Computed values

Q: What does GGA-PBEsol give for a (100)-oriented CoTi2Ge2 surface (#127) (d_slab = 6.1 Å)?
A: The surface energy is 1.89 J/m2.

Task: estimate the PET-OMat-S (machine-learned potential) result for a (101)-oriented LaTa2Fe3 surface (#123) (d_slab = 11.6 Å).
Answer: surface energy 1.96 J/m2

Q: What does r²SCAN give for a (100)-oriented BeCdSe2 surface (#31) (d_slab = 11.7 Å)?
A: The surface energy is 0.32 J/m2.

Q: What does HISS give for a (110)-oriented WNi2 surface (#71) (d_slab = 8.5 Å) (remark: doubtful: it includes the strain energy of another functional's geometry)?
A: The surface energy is 2.82 J/m2.

Q: What does HSE give for the (11-20) surface of In2Al2P3As (P3m1) (10.1 Å film)?
A: The surface energy is 0.66 J/m2.

Task: estimate the vdW-DF-C09 result for a (110)-oriented TiTa2 surface (#139) (d_slab = 9.3 Å).
Answer: surface energy 2.63 J/m2

Task: estimate the GGA-PBEsol result for a (11-20)-oriented BaAuSn surface (#187) (d_slab = 9.8 Å).
Answer: surface energy 0.75 J/m2

Task: estimate the GGA-PBEsol result for a (001)-oriented NbIrB3 surface (#63) (d_slab = 4.7 Å).
Answer: surface energy 3.00 J/m2

Q: What does GGA-PBEsol give for the (11-20) surface of BaSn2Te3 (P-3m1) (9.2 Å film)?
A: The surface energy is 0.33 J/m2.

Task: estimate the r²SCAN result for the (11-20) surface of BiSF (P63mc) (4.0 Å film).
Answer: surface energy 0.33 J/m2

Q: What does GGA-PBEsol give for a (11-20)-oriented Ru4RhNi surface (#156) (d_slab = 6.7 Å)?
A: The surface energy is 3.39 J/m2.

Task: estimate the TM result for a (100)-oriented Pt2PdB surface (#63) (d_slab = 8.4 Å) (remark: doubtful: it includes the strain energy of another functional's geometry).
Answer: surface energy 2.16 J/m2

Q: What does PET-OMat-S (machine-learned potential) give for a (001)-oriented RuCoAl surface (#63) (d_slab = 6.4 Å)?
A: The surface energy is 1.73 J/m2.

Task: estimate the BLYP result for the (100) surface of ZrIrPtZn (I-4m2) (10.2 Å film) (remark: doubtful: it includes the strain energy of another functional's geometry).
Answer: surface energy 1.69 J/m2

Task: estimate the vdW-DF-cx result for the (100) surface of dirubidium chromium tetrachloride (Rb2CrCl4) (#139) (d_slab = 9.9 Å).
Answer: surface energy 0.32 J/m2

Q: What does LDA give for a (11-20)-oriented anti-CdCl2-type dicesium oxide surface (d_slab = 12.4 Å) (remark: doubtful: it includes the strain energy of another functional's geometry)?
A: The surface energy is 0.27 J/m2.

Task: estimate the MACE-MPA-0 (machine-learned potential) result for the (311) surface of molybdenum(IV) oxide (MoO2) (#225) (d_slab = 8.9 Å).
Answer: surface energy 1.33 J/m2

Q: What does PET-OMat-S (machine-learned potential) give for a (10-10)-oriented La2Sc surface (#155) (d_slab = 3.6 Å)?
A: The surface energy is 0.90 J/m2.

Task: estimate the r²SCAN result for a (110)-oriented WRu2Zn surface (#225) (d_slab = 8.6 Å).
Answer: surface energy 2.73 J/m2

Q: What does SevenNet-0 (machine-learned potential) give for a (110)-oriented MgLa2Y surface (#99) (d_slab = 7.8 Å)?
A: The surface energy is 0.50 J/m2.

Task: estimate the PET-OMAD-S (machine-learned potential) result for a (001)-oriented Hf2Sn surface (#139) (d_slab = 19.2 Å).
Answer: surface energy 2.44 J/m2

Q: What does GGA-PBEsol give for a (100)-oriented PoGa2Se4 surface (#87) (d_slab = 11.3 Å)?
A: The surface energy is 0.30 J/m2.

Q: What does HSE give for a (11-20)-oriented KLuO2 surface (#194) (d_slab = 6.7 Å)?
A: The surface energy is 1.03 J/m2.

Task: estimate the EAM (force field) result for a (10-10)-oriented Pd3AgCu2 surface (#164) (d_slab = 4.7 Å).
Answer: surface energy 1.57 J/m2